First-principles data

| Formula | System | Theory | Remark | Result |
|---|---|---|---|---|
| acidic Si–C hydrolysis (cluster: Si(OH)3-CH3, model for: low-k SiCOH, etchant: aq. H3O⁺) | 1 M etchant, +2 explicit H2O, dissociative route | DLPNO-CCSD(T)/CBS//B3LYP-D4 plus ωB97M-V/SMD solvation | this method missed its lab check; the change with temperature is unreliable; probably too high, as the hydronium must stay beside the bond | log₁₀(k_TST/s⁻¹) per bond (80 °C, [etchant] = 1 M) -13.8; log₁₀(k_TST/s⁻¹) per bond (160 °C, [etchant] = 1 M) -10.3 |
| the aqueous cleavage of the Ta-O bond of TaO(OH)2-OTaO(OH)2 (a cluster model of Ta2O5) by water | 6 further explicit waters, in pure water, hydrolysis | ωB97M-V/C-PCM//B3LYP-D4 | this method missed its lab check; the change with temperature is unreliable; the metal has fewer neighbors than in many solids, so may react far more easily than its film; the metal may hold too few waters; ωB97M-V's barriers on metals are below measured ones; forms with a further bridge, which can be much lower, were left out | common logarithm of the transition-state theory (TST) rate per bond per second in pure water at 80 °C -0.1; common logarithm of the transition-state theory (TST) rate per bond per second in pure water at 160 °C 2.2 |
| aqueous-phase hydrolysis of the Si-O linkage by water in the Si(OH)2F-OSiH3 cluster representing SiO2 | 4 additional explicit water molecules, pure water, associative mechanism | r²SCAN-D4/SMD//B3LYP-D4 | this method missed its lab check; the change with temperature is unreliable | common logarithm of the transition-state theory (TST) rate per bond per second in pure water at 80 °C 4.0; common logarithm of the transition-state theory (TST) rate per bond per second in pure water at 160 °C 3.8 |
| B-O bond-breaking reaction in wet etching of borosilicate glass (modeled as a B(OH)2-OSi(OH)3 cluster) by aqueous HF2⁻ | 4 additional explicit water molecules, 1 M etchant, associative mechanism | r²SCAN-D4/SMD//B3LYP-D4 | this method missed its lab check; the change with temperature is unreliable | log₁₀(k_TST/s⁻¹) per bond (80 °C, [etchant] = 1 M) 7.6 |
| HF2⁻-induced Si–Si cleavage of Si(SiH3)F2-SiH3 in water (cluster model for Si) | 2 additional explicit water molecules, 1 M etchant, associative mechanism | LC-ωPBE-D3(BJ)/SMD//B3LYP-D4 | this method missed its lab check; the change with temperature is unreliable | log₁₀(k_TST/s⁻¹) per bond (80 °C, [etchant] = 1 M) 0.0 |
| the aqueous cleavage of the Si-N bond of SiF3-N(SiH3)2 (a cluster model of silicon nitride) by H2O2 (keeping its O-O bond) | 3 further explicit waters, etchant at 1 mol/L, associative path | r²SCAN-D4/SMD//B3LYP-D4 | this method missed its lab check; the change with temperature is unreliable; ωB97M-V's Si-N barriers are far below those from measured etch rates | log₁₀(k_TST/s⁻¹) per bond (80 °C, [etchant] = 1 M) 3.8 |
| OH⁻-induced Si–Si cleavage of SiF3-SiH(SiH3)2 in water (cluster model for Si) | 3 additional explicit water molecules, 1 M etchant, associative mechanism | r²SCAN-D4/SMD//B3LYP-D4 | this method missed its lab check; the change with temperature is unreliable | log₁₀(k_TST/s⁻¹) per bond (80 °C, [etchant] = 1 M) 5.5 |
| aqueous Si(SiH3)3-H + HF2⁻ reaction (Si-H cleavage, Si cluster model) | 1 extra explicit H2O, 1 M etchant, associative mechanism | r²SCAN-D4/SMD//B3LYP-D4 | this method missed its lab check; the change with temperature is unreliable; rough, as its top isn't a saddle; with so few waters the barrier may be far off | log₁₀(k_TST/s⁻¹) per bond (80 °C, [etchant] = 1 M) -1.3 |
| aqueous reaction in which a water molecule, assisted by NH3, cleaves the Si-H bond of SiH3-H | 3 additional explicit water molecules, 1 M etchant, associative mechanism | ωB97M-V/C-PCM//B3LYP-D4 | this method missed its lab check; the change with temperature is unreliable; rough, as its top isn't a saddle | log₁₀(k_TST/s⁻¹) per bond (80 °C, [etchant] = 1 M) -2.7 |
| NH2O⁻ attack in aqueous solution that breaks the Si–Si bond of SiF2-Si on a (100)-type edge of a ten-atom silicon cage passivated with hydrogen | 3 additional explicit water molecules, 1 M etchant, associative mechanism | r²SCAN-D4/SMD//B3LYP-D4 | this method missed its lab check; the change with temperature is unreliable | log₁₀(k_TST/s⁻¹) per bond (80 °C, [etchant] = 1 M) 7.4 |
| NH3-assisted Si(NHSiH3)(NH2)2-NHSiH3 + H2O reaction (aqueous Si–N cleavage, silicon nitride cluster model) | 3 additional explicit water molecules, 1 M etchant, associative mechanism | r²SCAN-D4/SMD//B3LYP-D4 | this method missed its lab check; the change with temperature is unreliable; ωB97M-V's Si-N barriers are far below those from measured etch rates | log₁₀(k_TST/s⁻¹) per bond (80 °C, [etchant] = 1 M) 3.0 |
| aqueous-phase Si–Cl bond breaking induced by the HF2⁻ ion in SiH(SiH3)2–Cl (model cluster for halogen-etched silicon) | 3 additional explicit water molecules, 1 M etchant, associative mechanism | r²SCAN-D4/SMD//B3LYP-D4 | this method missed its lab check; the change with temperature is unreliable; rough, as its top isn't a saddle | log₁₀(k_TST/s⁻¹) per bond (80 °C, [etchant] = 1 M) 7.5 |
| the aqueous cleavage of the Si-O bond of Si(CH2CH2CF3)(CH3)2-OSiH3 (a cluster model of a silylated oxide or low-k film) by OH⁻ | 3 further explicit waters, etchant at 1 mol/L, associative path | LC-ωPBE-D3(BJ)/SMD//B3LYP-D4 | this method missed its lab check; the change with temperature is unreliable | log₁₀(k_TST/s⁻¹) per bond (80 °C, [etchant] = 1 M) -0.7 |
| aqueous Si(GeH3)(SiH3)(OH)-GeH3 + F⁻ reaction (Si–Ge cleavage, SiGe cluster model) | 3 additional explicit water molecules, 1 M etchant, associative mechanism | LC-ωPBE-D3(BJ)/SMD//B3LYP-D4 | this method missed its lab check; the change with temperature is unreliable; ωB97M-V's barriers for Ge and SiGe are far above those from measured etch rates | log₁₀(k_TST/s⁻¹) per bond (80 °C, [etchant] = 1 M) 0.7 |
| Si–O bond cleavage in SiF3-OSiH3 (a cluster model of SiO2) by HF in aqueous solution | 2 additional explicit water molecules, 1 M etchant, associative mechanism | r²SCAN-D4/SMD//B3LYP-D4 | this method missed its lab check; the change with temperature is unreliable | log₁₀(k_TST/s⁻¹) per bond (80 °C, [etchant] = 1 M) 5.7 |
| oxidative attack of H2SO5 on the Ge–Si bond of the GeH3–SiH3 cluster model of SiGe in water | 3 more explicit waters, c(etchant) = 1 mol/L, etchant preassembled, oxidation in one step | LC-ωPBE-D3(BJ)/SMD//B3LYP-D4 | this method missed its lab check; the change with temperature is unreliable; ωB97M-V's barriers for Ge and SiGe are far above those from measured etch rates | log10 of the reaction rate per bond in 1/s from the Eyring equation at 80 °C with the preassociated etchant complex at 1 M -10.0; log10 of the reaction rate per bond in 1/s from the Eyring equation at 130 °C with the preassociated etchant complex at 1 M -8.2 |
| aqueous oxidation of the Si-Si bond of SiF3-SiH2PH2 (a cluster model of phosphorus-doped silicon) by H2O2 | microsolvated by 3 additional H2O, c(etchant) = 1 mol/L, oxidation in multiple steps | PBE0-D3(BJ)/SMD//B3LYP-D4 | this method missed its lab check; the change with temperature is unreliable | log₁₀(k_TST/s⁻¹) per bond (80 °C, [etchant] = 1 M) 5.0 |
| water-induced Ge–Ge bond scission in the GeH2(GeH3)-GeH3 cluster model of germanium in aqueous solution | extra explicit H2O: 2, medium: pure water, mechanism: direct with no adduct | ωB97M-V/C-PCM//B3LYP-D4 | this method missed its lab check; the change with temperature is unreliable; ωB97M-V's barriers for Ge and SiGe are far above those from measured etch rates | common logarithm of the transition-state theory (TST) rate per bond per second in pure water at 80 °C -17.1; common logarithm of the transition-state theory (TST) rate per bond per second in pure water at 160 °C -13.0 |
| B-O bond cleavage in B(OH)2-OSi(OH)3 (a borosilicate glass cluster model) by H3PO4 with H3O⁺ in aqueous solution | associative reaction path, 1 M etchant as a preformed complex, 3 added explicit waters | ωB97M-V/C-PCM//B3LYP-D4 | this method missed its lab check; the change with temperature is unreliable | log10 of the reaction rate per bond in 1/s from the Eyring equation at 80 °C with the preassociated etchant complex at 1 M 0.1; log10 of the reaction rate per bond in 1/s from the Eyring equation at 160 °C with the preassociated etchant complex at 1 M 0.3 |
| the aqueous cleavage of the W-O bond of WO2(OH)-OWO2OH (a cluster model of WO3) by NH3 | 3 further explicit waters, etchant at 1 mol/L, a path on which the metal first binds the new group | r²SCAN-D4/SMD//B3LYP-D4 | this method missed its lab check; the change with temperature is unreliable; the metal has fewer neighbors than in many solids, so may react far more easily than its film; the metal may hold too few waters; ωB97M-V's barriers on metals are below measured ones; forms with a further bridge, which can be much lower, were left out | log₁₀(k_TST/s⁻¹) per bond (80 °C, [etchant] = 1 M) 3.7 |
| water-induced Ge–Ge bond scission in the Ge(GeH3)(OH)2-GeH3 cluster model of germanium in aqueous solution | 4 additional explicit water molecules, pure water, associative mechanism | ωB97M-V/C-PCM//B3LYP-D4 | this method missed its lab check; the change with temperature is unreliable; ωB97M-V's barriers for Ge and SiGe are far above those from measured etch rates | common logarithm of the transition-state theory (TST) rate per bond per second in pure water at 80 °C -10.2; common logarithm of the transition-state theory (TST) rate per bond per second in pure water at 160 °C -7.9 |
| reaction of the H2F3⁻ anion with Si(CH3)2(NH2)–NHSiH3 (model compound for SiCN) that cleaves the Si–N linkage in water | 3 additional explicit water molecules, 1 M etchant, associative mechanism | PBE0-D3(BJ)/SMD//B3LYP-D4 | this method missed its lab check; the change with temperature is unreliable; probably overstates the barrier, as another protonated group would leave first; ωB97M-V's Si-N barriers are far below those from measured etch rates | log₁₀(k_TST/s⁻¹) per bond (80 °C, [etchant] = 1 M) 5.5 |
| aqueous Zr(OH)F2-OZr(OH)3 + F⁻ reaction (Zr–O cleavage, ZrO2 cluster model) | 3 additional explicit water molecules, 1 M etchant, pathway in which the metal first binds the incoming group | LC-ωPBE-D3(BJ)/SMD//B3LYP-D4 | this method missed its lab check; the change with temperature is unreliable; the metal has fewer neighbors than in many solids, so may react far more easily than its film; the metal may hold too few waters; ωB97M-V's barriers on metals are below measured ones; forms with a further bridge, which can be much lower, were left out | log₁₀(k_TST/s⁻¹) per bond (80 °C, [etchant] = 1 M) 2.9 |
| Ga–P bond cleavage in Ga(OH)2(H2O)-PH2 (a cluster model of GaP) by H3PO4 in aqueous solution | 2 additional explicit water molecules, 1 M etchant, pathway in which the metal first binds the incoming group | r²SCAN-D4/SMD//B3LYP-D4 | this method missed its lab check; the change with temperature is unreliable; the metal has fewer neighbors than in many solids, so may react far more easily than its film; the metal may hold too few waters; ωB97M-V's barriers on metals are below measured ones | log₁₀(k_TST/s⁻¹) per bond (80 °C, [etchant] = 1 M) 5.5; log₁₀(k_TST/s⁻¹) per bond (160 °C, [etchant] = 1 M) 6.8 |